| crystal | space group | method | result | experimental value |
|---|---|---|---|---|
| Fe3Ni5 intermetallic | Amm2, no. 38 | PET-OMat-S (machine-learned potential) | GH 103.2 GPa; isotropic Young's modulus in the Voigt–Reuss–Hill (VRH) scheme 270.9 GPa; highest Γ-point phonon frequency of the simulation cell 297.7 cm^-1 | - |
| Al5 As2 In1 P4 | Cm, no. 8 | MACE-MPA-0 (machine-learned potential) | GH 38.64 GPa; isotropic Young's modulus in the Voigt–Reuss–Hill (VRH) scheme 101.0 GPa; highest Γ-point phonon frequency of the simulation cell 410.4 cm^-1; mixing energy relative to In3P2As and Al3P2As in the Cm structure 23.42 meV/atom | - |
| cadmium mercury sulfide CdHgS2 | P-4m2, no. 115 | PET-OMAD-S (machine-learned potential) | GH 15.78 GPa; isotropic Young's modulus in the Voigt–Reuss–Hill (VRH) scheme 43.48 GPa; mixing energy relative to HgS and CdS in the F-43m structure 2.903 meV/atom; ν (Hill average) 0.378; longitudinal acoustic velocity (polycrystalline average) 3.583 km s⁻¹; polycrystalline transverse sound velocity 1.588 km s⁻¹ | - |
| Ge1 O4 Si1 | Cmmm, no. 65 | rigid-ion Morse (force field) | GH 150.4 GPa; isotropic Young's modulus in the Voigt–Reuss–Hill (VRH) scheme 385.6 GPa | - |
| As4 Ga3 In3 Sb2 | Cm, no. 8 | PET-MAD-S 1.6 (machine-learned potential) | GH 28.44 GPa; isotropic Young's modulus in the Voigt–Reuss–Hill (VRH) scheme 72.35 GPa; highest Γ-point phonon frequency of the simulation cell 235.0 cm^-1; mixing energy relative to InGaSb2 and InGaAs2 in the R3m structure 15.96 meV/atom; ν (Hill average) 0.272; hardness (Vickers, empirical estimate) 4.294 GPa | - |
| manganese iron cobalt phosphide MnFe2Co3P3 | Amm2, no. 38 | PET-OMat-S (machine-learned potential) | GH 98.49 GPa; isotropic Young's modulus in the Voigt–Reuss–Hill (VRH) scheme 253.7 GPa; highest Γ-point phonon frequency of the simulation cell 434.6 cm^-1; mixing energy relative to MnCoP and FeCoP in the P-62m structure 1.952 meV/atom; ν (Hill average) 0.288; longitudinal acoustic velocity (polycrystalline average) 6.731 km s⁻¹ | - |
| strontium calcium zinc nitride SrCaZnN2 | Cmcm, no. 63 | DFT-PBEsol | GH 40.53 GPa; isotropic Young's modulus in the Voigt–Reuss–Hill (VRH) scheme 103.7 GPa; highest Γ-point phonon frequency of the simulation cell 674.1 cm^-1; mixing energy relative to Ca2ZnN2 and Sr2ZnN2 in the I4/mmm structure 24.14 meV/atom; ν (Hill average) 0.279; longitudinal acoustic velocity (polycrystalline average) 5.571 km s⁻¹ | - |
| Ge7C | P-43m | PET-OMat-S (machine-learned potential) | GH 42.10 GPa; isotropic Young's modulus in the Voigt–Reuss–Hill (VRH) scheme 105.2 GPa; highest Γ-point phonon frequency of the simulation cell 494.0 cm^-1; mixing energy relative to C and Ge in the Fd-3m structure 293.9 meV/atom; ν (Hill average) 0.250; hardness (Vickers, empirical estimate) 6.357 GPa | - |
| Bi1 Sb1 Se1 Te2 | C2/m, no. 12 | PET-OMat-S+D3(BJ) (machine-learned potential) | GH 17.80 GPa; isotropic Young's modulus in the Voigt–Reuss–Hill (VRH) scheme 45.67 GPa | - |
| wurtzite AlAs | P6_3mc, no. 186 | PET-MAD-S 1.6 (machine-learned potential) | GH 39.75 GPa; isotropic Young's modulus in the Voigt–Reuss–Hill (VRH) scheme 100.1 GPa; elastic stiffness constant C11 128.8 GPa; elastic stiffness constant C12 46.61 GPa; elastic stiffness constant C13 31.11 GPa; elastic stiffness constant C33 147.6 GPa | AlAs (F-43m): shear modulus = 42.4 GPa, Young's modulus = 116 GPa |
| Pb4 S1 Se1 Te2 | R3m, no. 160 | SevenNet-l3i5 (machine-learned potential) | GH 21.16 GPa; isotropic Young's modulus in the Voigt–Reuss–Hill (VRH) scheme 54.47 GPa; elastic stiffness constant C11 68.82 GPa; elastic stiffness constant C12 25.63 GPa; elastic stiffness constant C13 33.68 GPa; elastic stiffness constant C33 60.10 GPa | - |
| Ge3 N4 O2 Si1 | P1, no. 1 | SevenNet-0 (machine-learned potential) | GH 59.98 GPa; isotropic Young's modulus in the Voigt–Reuss–Hill (VRH) scheme 145.3 GPa; highest Γ-point phonon frequency of the simulation cell 925.1 cm^-1; mixing energy relative to Si2N2O and Ge2N2O in the Cmc21 structure 2.102 meV/atom; ν (Hill average) 0.211; longitudinal acoustic velocity (polycrystalline average) 6.364 km s⁻¹ | - |
| Ge1 Hf2 O8 Si1 | I-4, no. 82 | SevenNet-l3i5+D3(BJ) (machine-learned potential) | GH 93.32 GPa; isotropic Young's modulus in the Voigt–Reuss–Hill (VRH) scheme 247.3 GPa; elastic stiffness constant C11 391.9 GPa; elastic stiffness constant C12 189.3 GPa; elastic stiffness constant C13 156.4 GPa; elastic stiffness constant C33 341.8 GPa | - |
| Cd2 Hg1 Se1 Te2 | P3m1, no. 156 | Stillinger-Weber (force field) | GH 20.43 GPa; isotropic Young's modulus in the Voigt–Reuss–Hill (VRH) scheme 53.37 GPa; elastic stiffness constant C11 75.29 GPa; elastic stiffness constant C12 32.15 GPa; elastic stiffness constant C13 29.75 GPa; elastic stiffness constant C33 78.91 GPa | - |
| Ge2 N4 Sn1 | P2_1/m, no. 11 | DFT-PBEsol | GH 54.47 GPa; isotropic Young's modulus in the Voigt–Reuss–Hill (VRH) scheme 146.8 GPa; highest Γ-point phonon frequency of the simulation cell 881.4 cm^-1; mixing energy relative to Sn3N4 and Ge3N4 in the P63/m structure 34.87 meV/atom | - |
| magnesium zinc oxide MgZn3O4 | Pm-3m, no. 221 | rigid-ion Morse (force field) | GH 110.0 GPa; isotropic Young's modulus in the Voigt–Reuss–Hill (VRH) scheme 275.2 GPa; mixing energy relative to MgO and ZnO in the Fm-3m structure 2.578 meV/atom; ν (Hill average) 0.251; longitudinal acoustic velocity (polycrystalline average) 7.168 km s⁻¹; polycrystalline transverse sound velocity 4.134 km s⁻¹ | - |